Calculated properties

crystal & case & functional & remark & mean chain tilt from the substrate normal [°] \\
\hline
bare hexagonal La$_2$O$_3$(0001) & ordered monolayer of the thiol C4H10S (R-SH → RS* + H*, R = butyl, H* on a surface anion), 2-molecule cell, 3.74 molecules/nm² & rev-vdW-DF2 & this kind of calculation missed its lab check; such tilts were far too large; includes a rearrangement of the surface & 55 \\
uncoated beta-Mo$_2$N(001) & ordered monolayer of the thiol C8H18S (R-SH → RS* + ½ H2, R = octyl), 2-molecule cell, 3.69 molecules/nm² & rev-vdW-DF2 & this kind of calculation missed its lab check; r2SCAN+rVV10's magnetism here may be an artefact; such tilts were far too large & 49.5 \\
unmodified tantalum (110) & ordered monolayer of C6H6O (R-OH → RO* + ½ H2, R = phenyl), 2-molecule cell, 5.21 molecules/nm² & rev-vdW-DF2 & this kind of calculation missed its lab check; such tilts were far too large & 10 \\
bare AlN(10-10) & ordered monolayer of the sulfonic acid C8H18O3S (R-SO3H → RSO3* + H*, R = octyl, H* on a surface anion), 4.32 molecules per nm², 2 per cell & rev-vdW-DF2 & this kind of calculation missed its lab check; such tilts were far too large & 38 \\
unmodified RuO$_2$ (110) surface & ordered monolayer of the sulfonic acid C4H10O3S (R-SO3H → RSO3* + H*, R = butyl, H* on a surface anion), 2-molecule cell, 5.1 molecules/nm² & rev-vdW-DF2 & this kind of calculation missed its lab check; r2SCAN+rVV10's magnetism here may be an artefact; such tilts were far too large; not every molecule is bonded to the surface; without spin, though the layer may be magnetic & 23.5 \\